First-principles data

Formula  Space group  System  Functional  Remark  Result  lab value
Na2InYIBr5  P1  -  r2SCANh  -  computed smallest direct gap 4.063 eV  -
wurtzite BeO  P63mc  +2% biaxial strain in the (10-10) plane, other dimensions held  DFT-LDA  without LO-TO splitting  highest zone-center phonon frequency 867 cm-1  unstrained BeO (bromellite, P63mc): highest zone-centre phonon 1097 cm⁻¹ (Raman)
Rb2KBr3  P-3m1  -  DFT (PBEsol)  -  volume 38.4 Å³/atom  -
Na₂SICl₃Br₂  #42  -  MACE-MPA-0+D3(BJ) (machine-learned potential)  doubtful: it relaxed to a cell whose proportions differ from the given one's by over 8%  lowest optical phonon at the zone centre (negative if imaginary) -50.04 cm⁻¹  -